{"compound": "SnGeO2", "space_group": "Pc", "method": "BEEF-vdW", "calculated bandgap [eV]": 2.04}
{"compound": "ZrHfGe2O8", "space_group": "Cm", "system": "under 5 GPa", "method": "HSE06", "calculated bandgap [eV]": 5.74}
{"compound": "BaCu3In", "space_group": "I4mm", "system": "on the lattice of BaAg3In", "method": "LDA", "calculated bandgap [eV]": 0.00}
{"compound": "GaNi2Ag", "space_group": "P4/mmm", "method": "HISS", "calculated bandgap [eV]": 0.00}
{"compound": "BiLu2SbO8", "space_group": "C2", "method": "HSE06", "calculated bandgap [eV]": 2.57}
{"compound": "NiAs-type palladium monotelluride", "method": "HSE06", "calculated bandgap [eV]": 0.00, "lab value": "band gap = 0 eV (NiAs type, a metal, no gap)"}
{"compound": "In4TeSe2S", "space_group": "Cm", "system": "-3% (100) biaxial strain", "method": "r²SCAN+rVV10", "calculated bandgap [eV]": 1.34}
{"compound": "Na2ClBr", "space_group": "P-4m2", "method": "HSE06", "calculated bandgap [eV]": 5.46}